DFT results

Within r²SCAN+rVV10, a surface Cu atom (bonded to 9 Cu, and to Cl and Mo of the adsorbate; level with the adsorbate-free surface's top heavy atom; one of 2 alike) beside reacted MoOCl4 (split into Cl3MoO (on Cu) and Cl (on Cu)) on clean Cu(111) (1.14 nm⁻² coverage) (remark: other products may be lower) is found to have a minimum Cu–Cu bond length of 2.49 Å, an upper end of the Cu–Cu bond-length range of 2.55 Å, a bond length between surface Cu and adsorbate Cl of 2.38 Å and a bond length between surface Cu and adsorbate Mo of 3.23 Å.